We ran DFT-r2SCAN on AlScN2 (P3m1) and found that its a-axis length is 3.305 Å, its lattice constant c is 10.47 Å, its density is 3.351 g/cm^3, its average nearest-neighbor distance ⟨dNN⟩ is 1.953 Å, its minimum first-shell coordination distance d_min of Sc is 2.026 Å and its distance from scandium to the furthest atom in its first coordination sphere is 2.158 Å.
As measured, unstrained SnS (orthorhombic, Pnma) has a density of 5.08 g/cm³. We ran r²SCAN+rVV10 on tin(II) sulfide (SnS) (P3m1) ((0001) plane strained biaxially by -0.75%) and found that its a-axis length is 3.725 Å, its density is 4.555 g/cm^3, its average nearest-neighbor distance ⟨dNN⟩ is 2.609 Å, its minimum first-shell coordination distance d_min of Sn is 2.609 Å, its distance from tin to the furthest atom in its first coordination sphere is 2.609 Å and its lattice strain Δd/d0 of the (0001) planes is 0.888 %.
Measurements on unstrained CuAlS2 (chalcopyrite, I-42d) find a = 5.333, c = 10.435 Å (single crystal, X-ray powder diffraction) and a density of 3.47 g/cm³. We ran DFT-HSE06 on chalcopyrite CuAlS2 (I-42d) (+3% biaxial strain in the (110) plane) and found that its a-axis length is 5.367 Å, its lattice constant c is 10.79 Å, its density is 3.309 g/cm^3, its average nearest-neighbor distance ⟨dNN⟩ is 2.296 Å, its minimum first-shell coordination distance d_min of Al is 2.277 Å and its distance from aluminum to the furthest atom in its first coordination sphere is 2.295 Å.
When Sc2N (I4_1/amd) is calculated with DFT-r2SCAN, the a-axis length is 4.455 Å, the lattice constant c is 9.658 Å, the density is 3.602 g/cm^3 and the average nearest-neighbor distance ⟨dNN⟩ is 2.234 Å.
When Pb2TeBr2 (C2/m) is calculated with r²SCAN+rVV10, the a-axis length is 7.796 Å, the unit-cell edge length b is 4.502 Å, the lattice constant c is 10.25 Å, the density is 6.696 g/cm^3, the average nearest-neighbor distance ⟨dNN⟩ is 3.087 Å and the average distance d_avg from Br to the 3 nearest atoms is 3.050 Å.
We ran DFT-r2SCAN on La4S2TeSeH4 (C2/m) ((010) plane strained biaxially by +1.5%) and found that its a-axis length is 17.87 Å, its unit-cell edge length b is 4.087 Å, its lattice constant c is 7.257 Å, its density is 5.689 g/cm^3, its average nearest-neighbor distance ⟨dNN⟩ is 2.623 Å and its minimum first-shell coordination distance d_min of S is 3.042 Å.
When Ge3C (R3m) ([11-20] axis strained uniaxially by -1.5%) is calculated with DFT-r2SCAN, the a-axis length is 3.627 Å, the lattice constant c is 18.16 Å, the density is 5.591 g/cm^3, the average nearest-neighbor distance ⟨dNN⟩ is 2.116 Å, the minimum first-shell coordination distance d_min of C is 1.992 Å and the distance from carbon to the furthest atom in its first coordination sphere is 2.189 Å.
We ran DFT-r2SCAN on Ga2Au2CaSr (P-3m1) and found that its a-axis length is 4.574 Å, its lattice constant c is 7.670 Å, its density is 7.900 g/cm^3 and its average nearest-neighbor distance ⟨dNN⟩ is 2.850 Å.